First-principles data

- tantalum(III) nitride [No. 187], suspended (101̄0)-oriented film, 0.51 nm in thickness,, 4 atomic layers, unlike faces with the top one Ta-terminated, 300 K, current along [1-210]: PBEsol + non-self-consistent spin-orbit coupling on rescaled r2SCAN geometries (remark: not checked against measurements; a lower magnetic state may have been missed) ballistic conductance per width (Fermi level shifted by -0.2 eV) 6.46 G₀/nm, ballistic conductance per width (Fermi level shifted by -0.1 eV) 6.34 G₀/nm, ballistic conductance per width (Fermi level shifted by +0.1 eV) 5.06 G₀/nm, ballistic conductance per width (Fermi level shifted by +0.2 eV) 5.40 G₀/nm
- iridium [No. 225], suspended (100)-oriented film, 4.04 nm in thickness,, 21 atomic layers, 300 K, current along [001]: RPBE on rescaled r2SCAN geometries (remark: not checked against measurements; a lower magnetic state may have been missed) ballistic conductance per width (Fermi level shifted by -0.2 eV) 87.7 G₀/nm, ballistic conductance per width (Fermi level shifted by -0.1 eV) 88.2 G₀/nm, ballistic conductance per width (Fermi level shifted by +0.1 eV) 93.1 G₀/nm, ballistic conductance per width (Fermi level shifted by +0.2 eV) 94.5 G₀/nm